Simulation summary

DD-RSH-CAM run on trigonal yttrium oxyfluoride, point defect Si_F (remark: this charge state isn't settled) finished: dNN(Si–O) at q = +5 = 1.68 Å, Si dopant offset from the lattice site at q = +5 = 2.03 Å, dNN(Si–O) at q = +3 = 1.68 Å, Si dopant offset from the lattice site at q = +3 = 2.36 Å, dNN(Si–O) at q = 0 = 1.79 Å, Si dopant offset from the lattice site at q = 0 = 1.74 Å
HSE06 run on alpha-tin monoxide, point defect Si_O finished: dNN(Si–O) at q = 0 = 1.76 Å, Si dopant offset from the lattice site at q = 0 = 0.81 Å, dNN(Si–Sn) at q = -2 = 2.55 Å, Si dopant offset from the lattice site at q = -2 = 0.08 Å
HSE06 run on monoclinic zirconium dioxide, point defect Si_O, 4e Wyckoff site with mixed coordination by zirconium (3) and oxygen (1), ⟨d⟩ = 2.21 Å over all neighbours finished: dNN(Si–O) at q = 0 = 1.75 Å, Si dopant offset from the lattice site at q = 0 = 1.29 Å, dNN(Si–Zr) at q = -2 = 2.46 Å, Si dopant offset from the lattice site at q = -2 = 1.16 Å, dNN(Si–Zr) at q = -3 = 2.44 Å, Si dopant offset from the lattice site at q = -3 = 1.31 Å
HSE06 run on β-Ga2O3 in C2/m, Si on O's site, on the 4i site with 3 Ga neighbours at a mean 1.87 Å finished: dNN(Si–O) at q = +4 = 1.66 Å, Si dopant offset from the lattice site at q = +4 = 2.46 Å, dNN(Si–O) at q = +2 = 1.70 Å, Si dopant offset from the lattice site at q = +2 = 1.68 Å, dNN(Si–O) at q = 0 = 1.79 Å, Si dopant offset from the lattice site at q = 0 = 0.67 Å
DD-RSH-CAM run on α-quartz germania in P3_121, No. 152, point defect Si_Ge (remark: this charge state isn't settled) finished: dNN(Si–O) at q = +1 = 1.57 Å, Si dopant offset from the lattice site at q = +1 = 0.14 Å, dNN(Si–O) at q = 0 = 1.60 Å, Si dopant offset from the lattice site at q = 0 = 0.03 Å
HSE06 run on HfZrO4 in P-1, Si on Zr's site, an ordered alloy finished: dNN(Si–O) at q = -1 = 1.67 Å, Si dopant offset from the lattice site at q = -1 = 0.59 Å, dNN(Si–O) at q = -2 = 1.76 Å, Si dopant offset from the lattice site at q = -2 = 0.48 Å
r²SCAN run on Pb2ZrTiO6 in R3m, Si on Ti's site (remark: this charge state isn't settled) finished: dNN(Si–O) at q = +3 = 1.68 Å, Si dopant offset from the lattice site at q = +3 = 0.47 Å, dNN(Si–O) at q = +1 = 1.77 Å, Si dopant offset from the lattice site at q = +1 = 0.20 Å, dNN(Si–O) at q = 0 = 1.80 Å, Si dopant offset from the lattice site at q = 0 = 0.08 Å
DD-RSH-CAM run on ferroelectric lithium tantalate, point defect Si_O finished: dNN(Si–O) at q = 0 = 1.73 Å, Si dopant offset from the lattice site at q = 0 = 0.82 Å, dNN(Si–Li) at q = -2 = 2.32 Å, Si dopant offset from the lattice site at q = -2 = 1.00 Å
DD-RSH-CAM run on WO3 in P21/c, Si on O's site, on the 4e site with 2 W neighbours at a mean 1.97 Å (remark: this charge state isn't settled) finished: dNN(Si–O) at q = +4 = 1.61 Å, Si dopant offset from the lattice site at q = +4 = 1.42 Å, dNN(Si–O) at q = +3 = 1.61 Å, Si dopant offset from the lattice site at q = +3 = 1.36 Å
r²SCAN run on cubic Sc2O3 in Ia-3, Si on Sc's site, on the 24d site with 6 O neighbours at a mean 2.12 Å finished: dNN(Si–O) at q = +1 = 1.69 Å, Si dopant offset from the lattice site at q = +1 = 0.29 Å, dNN(Si–O) at q = -1 = 1.67 Å, Si dopant offset from the lattice site at q = -1 = 1.27 Å
DD-RSH-CAM run on tetragonal PTO in P4mm, No. 99, point defect Si_Pb finished: dNN(Si–O) at q = +2 = 1.67 Å, Si dopant offset from the lattice site at q = +2 = 1.52 Å, dNN(Si–O) at q = +1 = 1.76 Å, Si dopant offset from the lattice site at q = +1 = 1.01 Å, dNN(Si–O) at q = 0 = 1.92 Å, Si dopant offset from the lattice site at q = 0 = 0.68 Å
HSE06 run on alpha-aluminum oxide, point defect Si_i finished: dNN(Si–O) at q = +4 = 1.77 Å, dNN(Si–O) at q = +3 = 1.63 Å, dNN(Si–O) at q = +2 = 1.66 Å, dNN(Si–O) at q = 0 = 1.83 Å, dNN(Si–O) at q = -2 = 1.71 Å, dNN(Si–Al) at q = -4 = 2.15 Å
HSE06 run on zeta-niobium(V) oxide, point defect Si_Nb finished: dNN(Si–O) at q = +3 = 1.63 Å, Si dopant offset from the lattice site at q = +3 = 1.64 Å, dNN(Si–O) at q = -1 = 1.73 Å, Si dopant offset from the lattice site at q = -1 = 0.20 Å
DD-RSH-CAM run on rutile tin dioxide, point defect Si_i (remark: this charge state isn't settled) finished: dNN(Si–O) at q = +4 = 1.70 Å, dNN(Si–O) at q = +3 = 1.70 Å, dNN(Si–O) at q = +2 = 1.71 Å
HSE06 run on wurtzite zinc oxide in P6_3mc, No. 186, point defect Si_Zn finished: dNN(Si–O) at q = +2 = 1.66 Å, Si dopant offset from the lattice site at q = +2 = 0.01 Å
r²SCAN run on hafnia in Pca2_1, No. 29, point defect Si_i finished: dNN(Si–O) at q = +4 = 1.77 Å, dNN(Si–O) at q = +2 = 1.66 Å, dNN(Si–O) at q = 0 = 1.73 Å, dNN(Si–O) at q = -2 = 1.77 Å, dNN(Si–Hf) at q = -4 = 2.45 Å
r²SCAN run on bixbyite yttria, point defect Si_O (remark: this charge state isn't settled) finished: dNN(Si–O) at q = +3 = 1.69 Å, Si dopant offset from the lattice site at q = +3 = 2.43 Å, dNN(Si–O) at q = 0 = 1.82 Å, Si dopant offset from the lattice site at q = 0 = 1.44 Å, dNN(Si–Y) at q = -2 = 2.53 Å, Si dopant offset from the lattice site at q = -2 = 0.84 Å
DD-RSH-CAM run on dysprosia in Ia-3, No. 206, point defect Si_O (remark: this charge state isn't settled) finished: dNN(Si–O) at q = +3 = 1.65 Å, Si dopant offset from the lattice site at q = +3 = 2.46 Å, dNN(Si–O) at q = 0 = 1.79 Å, Si dopant offset from the lattice site at q = 0 = 1.47 Å, dNN(Si–Dy) at q = -2 = 2.53 Å, Si dopant offset from the lattice site at q = -2 = 0.88 Å
DD-RSH-CAM run on anatase TiO2 in I41/amd, interstitial Si (remark: this charge state isn't settled) finished: dNN(Si–O) at q = +4 = 1.66 Å, dNN(Si–O) at q = +3 = 1.65 Å
DD-RSH-CAM run on ferroelectric lithium niobate, point defect Si_i (remark: this charge state isn't settled) finished: dNN(Si–O) at q = +2 = 1.64 Å, dNN(Si–O) at q = 0 = 1.62 Å
HSE06 run on YAG (YAG) in Ia-3d, No. 230, point defect Si_O finished: dNN(Si–O) at q = +6 = 1.64 Å, Si dopant offset from the lattice site at q = +6 = 2.40 Å, dNN(Si–O) at q = +4 = 1.68 Å, Si dopant offset from the lattice site at q = +4 = 1.59 Å, dNN(Si–O) at q = +2 = 1.70 Å, Si dopant offset from the lattice site at q = +2 = 1.35 Å
r²SCAN run on ceria (cerium dioxide) in Fm-3m, No. 225, point defect Si_i finished: dNN(Si–O) at q = +4 = 1.65 Å, dNN(Si–O) at q = +3 = 1.65 Å